First-principles data

Cu2ZrGeS4 [Pm], element: Cu, temperature: 600, vacancies: 0 by PET-MAD corrected by r2SCAN, by classical dynamics -> activation energy for Cu diffusion in the perfect crystal from MD with a DFT-corrected potential 0.74 eV